DFT results

1. orthorhombic Al2ScYN4 in Pmm2, biaxially strained by -1.5% in the (100) plane: PBE0 calculated smallest direct gap 2.825 eV
2. monoclinic SnPbSr2O6 in C2/m, biaxially strained by +4.5% in the (001) plane: HSE06@PBE calculated smallest direct gap 1.516 eV
3. 3C-SiC in F-43m, +1.5% biaxial strain in the (001) plane: GFN1-xTB (tight binding) calculated smallest direct gap 3.798 eV; vs experiment: unstrained SiC (3C, F-43m): smallest direct gap 5.8 eV (X5v-X1c critical point transition, assigned with band calculation, reflectivity)
4. tetragonal HfGeO4 in P-4m2: GW (G0W0 from PBE) calculated smallest direct gap 1.915 eV